Computed values

LiS₈ (P1̄), pressurized to 6 GPa by rVV10 (remark: without LO-TO splitting) → highest phonon wavenumber at q = 0 (without LO–TO splitting) 686 cm⁻¹
NaAlS2 (C2/c) by MACE-MPA-0 (machine-learned potential) → bulk elastic modulus 26 GPa
Fe₃GaSi₂ (P6/mmm) by GGA-PBEsol → mean density of states in a window of roughly ±0.4 eV centred on E_F 0.524 states/eV per atom, maximum site-projected spin moment 1.502 Bohr magnetons
InAlPAs (Pmm2) by HSE → theoretical E_g^dir 1.882 eV